Calculated properties

amorphous In-Zn-O with In:Zn = 2:1, In atom (bonded to 6 O; 3.69 Å from the defect) at interstitial H (charge -1; as H on metal; nearest metals Zn at 1.9 Å, In at 2.0 Å, Zn at 2.1 Å, Zn at 2.8 Å and In at 3.3 Å) by HSE06 on r2SCAN geometries (remark: such values missed their lab check, which had only other elements; a learned potential made the glass; usually not the lowest form at this charge) => quadrupole coupling C_Q of ¹¹⁵In -167 MHz
amorphous In-Ga-Zn oxide (In:Ga:Zn = 3:2:1), In atom (bonded to 5 O; to 6 O without the defect; 2.10 Å from the defect) at an O vacancy (charge 0; the missing O was bonded to 3 In and 1 Zn; nearest metals In at 1.9 Å, Zn at 1.9 Å, In at 2.1 Å, In at 3.2 Å and Zn at 3.5 Å) by r2SCAN (remark: such values missed their lab check, which had only other elements; a learned potential made the glass; it may ionize in a larger cell) => quadrupole coupling C_Q of ¹¹⁵In 148 MHz, field-gradient asymmetry η 0.76
am-In2O3, In atom (bonded to 6 O at 2.05 to 2.46 Å), defect-free, quenched sample 7 by HSE06 on r2SCAN geometries (remark: such values missed their lab check, which had only other elements; a learned potential made the glass; the sign means little, as η is near 1) => quadrupole coupling C_Q of ¹¹⁵In 121 MHz
amorphous In-Zn oxide (In:Zn = 5:1), In atom (bonded to 6 O at 2.14 to 2.46 Å), defect-free, quenched sample 4 by HSE06 on r2SCAN geometries (remark: such values missed their lab check, which had only other elements; a learned potential made the glass) => quadrupole coupling C_Q of ¹¹⁵In -66 MHz
amorphous In-Ga-Zn oxide (In:Ga:Zn = 3:1:1), In atom (bonded to 5 O; 3.17 Å from the defect) at interstitial H (charge -1; as a hydroxyl; nearest metals Zn at 2.6 Å, In at 2.9 Å, In at 2.9 Å, Ga at 3.0 Å and In at 3.1 Å) by LAK on r2SCAN geometries (remark: such values missed their lab check, which had only other elements; a learned potential made the glass; it may ionize in a larger cell; metals trap two of the electrons, and in HSE06 such forms are almost never as stable as charge +1) => quadrupole coupling C_Q of ¹¹⁵In -238 MHz
a-In–Ga–Zn–O with cation ratio In:Ga:Zn = 1:3:2, In atom (bonded to 6 O; 3.83 Å from the defect) at an O vacancy (charge +2; the missing O was bonded to 1 In and 2 Ga; nearest metals Ga at 2.4 Å, In at 2.5 Å, Ga at 2.5 Å, Zn at 2.9 Å and Zn at 3.3 Å) by LAK on r2SCAN geometries (remark: such values missed their lab check, which had only other elements; a learned potential made the glass; the sign means little, as η is near 1) => quadrupole coupling C_Q of ¹¹⁵In 201 MHz
amorphous In-Ga-O with In:Ga = 3:1, In atom (bonded to 6 O; 3.96 Å from the defect) at interstitial H (charge -1; as H on metal; nearest metals In at 1.8 Å, In at 1.9 Å, In at 3.0 Å, In at 3.1 Å and In at 3.1 Å) by LAK on r2SCAN geometries (remark: such values missed their lab check, which had only other elements; a learned potential made the glass; usually not the lowest form at this charge) => quadrupole coupling C_Q of ¹¹⁵In 143 MHz
a-In–Ga–Zn–O with cation ratio In:Ga:Zn = 1:1:2, In atom (bonded to 4 O; 3.74 Å from the defect) at an O vacancy (charge +2; the missing O was bonded to 2 Ga and 1 Zn; nearest metals Zn at 2.6 Å, Ga at 2.9 Å, Ga at 3.0 Å, Zn at 3.1 Å and Zn at 3.2 Å) by r2SCAN (remark: such values missed their lab check, which had only other elements; a learned potential made the glass; includes a lasting rearrangement of the glass) => quadrupole coupling C_Q of ¹¹⁵In 267 MHz, field-gradient asymmetry η 0.87
amorphous In-Ga oxide (In:Ga = 2:1), In atom (bonded to 5 O; to 6 O without the defect; 3.92 Å from the defect) at interstitial H (charge -1; as H on metal; nearest metals Ga at 1.6 Å, In at 2.1 Å, In at 2.6 Å, In at 3.2 Å and In at 3.5 Å) by HSE06 on r2SCAN geometries (remark: such values missed their lab check, which had only other elements; a learned potential made the glass; usually not the lowest form at this charge) => quadrupole coupling C_Q of ¹¹⁵In 315 MHz
a-In–Ga–Zn–O with cation ratio In:Ga:Zn = 2:1:1, In atom (bonded to 5 O; 3.04 Å from the defect) at interstitial H (charge +1; as a hydroxyl; nearest metals Zn at 2.6 Å, In at 2.7 Å, In at 3.0 Å, In at 3.0 Å and In at 3.0 Å) by LAK on r2SCAN geometries (remark: such values missed their lab check, which had only other elements; a learned potential made the glass; includes a lasting rearrangement of the glass) => quadrupole coupling C_Q of ¹¹⁵In 181 MHz
a-In–Ga–Zn–O with cation ratio In:Ga:Zn = 4:1:1, In atom (with a share of the trapped electrons; neighbours O at 2.13, 2.23, 2.25 and 2.53 Å; nearest metal In at 2.96 Å; 1.79 Å from the defect) at an O vacancy (charge 0; the missing O was bonded to 4 In; nearest metals In at 1.8 Å, In at 2.1 Å, In at 2.2 Å, In at 2.8 Å and In at 3.5 Å) by LAK on r2SCAN geometries (remark: such values missed their lab check, which had only other elements; a learned potential made the glass; includes a lasting rearrangement of the glass; the sign means little, as η is near 1) => quadrupole coupling C_Q of ¹¹⁵In 274 MHz, field-gradient asymmetry η 0.97
amorphous In-Ga-O with In:Ga = 1:1, In atom (bonded to 6 O at 2.05 to 2.35 Å), defect-free, quenched sample 6 by r2SCAN (remark: such values missed their lab check, which had only other elements; a learned potential made the glass) => quadrupole coupling C_Q of ¹¹⁵In 283 MHz, field-gradient asymmetry η 0.68
a-In–Ga–Zn–O with cation ratio In:Ga:Zn = 2:3:1, In atom (bonded to 6 O; 2.60 Å from the defect) at interstitial H (charge +1; as a hydroxyl; nearest metals In at 2.5 Å, In at 2.6 Å, In at 2.8 Å, In at 2.9 Å and Ga at 3.1 Å) by LAK on r2SCAN geometries (remark: such values missed their lab check, which had only other elements; a learned potential made the glass) => quadrupole coupling C_Q of ¹¹⁵In 156 MHz
amorphous In-Ga-Zn oxide (In:Ga:Zn = 10:1:1), In atom (bonded to 4 O; to 5 O without the defect; 2.14 Å from the defect) at an O vacancy (charge +2; the missing O was bonded to 4 In; nearest metals In at 2.1 Å, In at 2.4 Å, In at 2.4 Å, In at 2.7 Å and In at 3.6 Å) by HSE06 on r2SCAN geometries (remark: such values missed their lab check, which had only other elements; a learned potential made the glass) => quadrupole coupling C_Q of ¹¹⁵In 380 MHz
a-In–Ga–Zn–O with cation ratio In:Ga:Zn = 3:1:2, In atom (bonded to 5 O; 3.41 Å from the defect) at an O vacancy with one H 2.8 Å away (charge -1; as H on metal; the missing O was bonded to 1 In, 1 Ga and 2 Zn; the metals nearest to the vacant site are Ga at 1.5 Å, In at 1.8 Å, Zn at 2.7 Å, Zn at 2.9 Å and Zn at 3.0 Å) by r2SCAN (remark: such values missed their lab check, which had only other elements; a learned potential made the glass; it may ionize in a larger cell; metals trap two of the electrons, and in HSE06 such forms are almost never as stable as charge +1; the sign means little, as η is near 1) => quadrupole coupling C_Q of ¹¹⁵In -145 MHz, field-gradient asymmetry η 0.97
a-In–Ga–Zn–O with cation ratio In:Ga:Zn = 5:1:6, In atom (bonded to 5 O; 3.86 Å from the defect) at an O vacancy (charge +2; the missing O was bonded to 3 In and 1 Ga; nearest metals In at 2.4 Å, In at 2.5 Å, Ga at 2.6 Å, In at 2.8 Å and Zn at 3.4 Å) by r2SCAN (remark: such values missed their lab check, which had only other elements; a learned potential made the glass; the sign means little, as η is near 1) => quadrupole coupling C_Q of ¹¹⁵In -248 MHz, field-gradient asymmetry η 0.91
amorphous In-Ga-Zn oxide (In:Ga:Zn = 2:1:3), In atom (neighbours O at 2.07, 2.14, 2.17 and 2.23 Å; H at 1.97 Å; nearest metal Zn at 3.22 Å; 1.97 Å from the defect) at an O vacancy holding one H (charge +1; as H on metal; the missing O was bonded to 2 In and 1 Ga; nearest metals In at 2.1 Å, In at 2.3 Å, Ga at 2.7 Å, Zn at 3.0 Å and Ga at 3.2 Å) by r2SCAN (remark: such values missed their lab check, which had only other elements; a learned potential made the glass; includes a lasting rearrangement of the glass) => quadrupole coupling C_Q of ¹¹⁵In 224 MHz, field-gradient asymmetry η 0.18
a-In–Ga–Zn–O with cation ratio In:Ga:Zn = 2:1:2, In atom (bonded to 5 O; 3.37 Å from the defect) at an O vacancy (charge 0; the missing O was bonded to 2 Ga and 1 Zn; nearest metals Ga at 1.3 Å, Zn at 1.9 Å, Ga at 2.7 Å, Zn at 2.8 Å and In at 3.4 Å) by LAK on r2SCAN geometries (remark: such values missed their lab check, which had only other elements; a learned potential made the glass; includes a lasting rearrangement of the glass) => quadrupole coupling C_Q of ¹¹⁵In -178 MHz
a-In–Ga–Zn–O with cation ratio In:Ga:Zn = 1:4:1, In atom (bonded to 6 O; 3.80 Å from the defect) at an O vacancy holding one H (charge +1; as H on metal; the missing O was bonded to 1 In, 2 Ga and 1 Zn; nearest metals Ga at 1.8 Å, In at 2.3 Å, Ga at 2.8 Å, Zn at 2.9 Å and Zn at 3.2 Å) by HSE06 on r2SCAN geometries (remark: such values missed their lab check, which had only other elements; a learned potential made the glass) => quadrupole coupling C_Q of ¹¹⁵In 205 MHz
amorphous In-Zn-O with In:Zn = 1:2, In atom (bonded to 6 O; to 5 O without the defect; 2.52 Å from the defect) at interstitial H (charge -1; as a hydroxyl; nearest metals Zn at 2.2 Å, In at 2.5 Å, Zn at 2.5 Å, Zn at 2.6 Å and Zn at 2.7 Å) by HSE06 on r2SCAN geometries (remark: such values missed their lab check, which had only other elements; a learned potential made the glass; it may ionize in a larger cell; metals trap two of the electrons, and in HSE06 such forms are almost never as stable as charge +1; includes a lasting rearrangement of the glass) => quadrupole coupling C_Q of ¹¹⁵In -160 MHz
amorphous In-Zn-O with In:Zn = 1:3, In atom (bonded to 6 O; 3.70 Å from the defect) at an O vacancy holding one H (charge -1; as H on metal; the missing O was bonded to 3 In and 1 Zn; nearest metals Zn at 1.8 Å, In at 1.9 Å, Zn at 2.0 Å, In at 2.8 Å and In at 3.7 Å) by HSE06 on r2SCAN geometries (remark: such values missed their lab check, which had only other elements; a learned potential made the glass; it may ionize in a larger cell; metals trap two of the electrons, and in HSE06 such forms are almost never as stable as charge +1; includes a lasting rearrangement of the glass) => quadrupole coupling C_Q of ¹¹⁵In 147 MHz
amorphous InGaZnO4 (cooled at 3 K/ps), In atom (bonded to 6 O; 3.10 Å from the defect) at interstitial H (charge -1; as H on metal; nearest metals In at 1.8 Å, Zn at 2.5 Å, Ga at 2.9 Å, In at 3.1 Å and Ga at 3.1 Å) by HSE06 on r2SCAN geometries (remark: such values missed their lab check, which had only other elements; a learned potential made the glass; usually not the lowest form at this charge; includes a lasting rearrangement of the glass) => quadrupole coupling C_Q of ¹¹⁵In -269 MHz
amorphous In-Ga-Zn oxide (In:Ga:Zn = 5:1:3), In atom (bonded to 4 O; to 5 O without the defect; 2.02 Å from the defect) at an O vacancy (charge 0; the missing O was bonded to 2 In and 2 Zn; nearest metals Zn at 1.6 Å, Zn at 1.7 Å, In at 2.0 Å, In at 2.3 Å and Ga at 3.3 Å) by LAK on r2SCAN geometries (remark: such values missed their lab check, which had only other elements; a learned potential made the glass; the structure isn't a minimum in HSE06) => quadrupole coupling C_Q of ¹¹⁵In 195 MHz